Simulation summary

Formula; System; Theory; Remark; Bader charge of Cu (ground state) [e]; Bader charge of Cu (with the core hole, counting its charge) [e]; Range of the initial-state Cu 2p3/2 shifts over the like atoms (highest less lowest) [eV]
clean Cu(111); "surface Cu atom (bonded to 9 Cu, and to Si of the adsorbate; level with the adsorbate-free surface's top heavy atom; one of 2 alike) beside reacted Si2Cl6 (split into Cl5Si2 (on Cu) and Cl (on Cu)), θ = 1.14 nm⁻²"; r2SCAN on r2SCAN+rVV10 geometries; other products may be lower; -0.03; 0.48; 0.21